IrSnTe$_{4}$ [No. 12], +1.5% uniaxial strain along [001]
functional: PET-OMAD-S (machine-learned potential)
volume: 26.8 Å³ per atom

KNa$_{2}$POS$_{3}$ [No. 8]
functional: HSE06
volume: 22.4 Å³ per atom

Ta$_{5}$Mo [No. 164]
functional: r2SCAN
resistivity times mean free path, ρλ (along c): 7.655 10⁻¹⁶ Ω m²

Hg$_{4}$SnPb$_{3}$S$_{4}$ [No. 156]
functional: AM05
remark: doubtful: it includes the strain energy of another functional's geometry
formation energy: -0.20 eV per atom

BiSb$_{3}$P$_{4}$S$_{4}$ [No. 1]
functional: HSE06+D3(BJ)
remark: doubtful: it includes the strain energy of another functional's geometry
energy of mixing from SbPS and BiPS in the P1 structure: 3.934 meV/atom

ZrTa$_{2}$NbSi$_{2}$ [No. 8]
functional: PBEsol
bulk modulus: 195 GPa

WV$_{3}$S$_{8}$ [No. 187]
functional: LDA
remark: doubtful
volume: 16.2 Å³ per atom

Ag$_{2}$GaAlS$_{4}$ [No. 82]
functional: PET-OMAD-S (machine-learned potential)
volume: 20.8 Å³ per atom

Na$_{2}$HfI$_{6}$ [No. 148]
functional: rVV10
formation energy: -1.41 eV per atom

glaserite-type K$_{3}$NaMo$_{2}$O$_{8}$ [No. 164]
functional: r2SCAN
mean electronic relative permittivity: 2.652
long-wavelength refractive index (mean over directions): 1.629
birefringence (extraordinary less ordinary index): 0.031

KZrF$_{5}$ [No. 71]
functional: BLYP+U
lowest optical phonon at the zone centre (negative if imaginary): 43.56 cm⁻¹
mean electronic relative permittivity: 1.881
long-wavelength refractive index (mean over directions): 1.371

Rb2AsOF5 [I4mm], +1% biaxial strain in the (110) plane, other dimensions held
functional: PBEsol
lowest optical phonon at the zone centre (negative if imaginary): 36.07 cm⁻¹
mean electronic relative permittivity: 2.106
long-wavelength refractive index (mean over directions): 1.451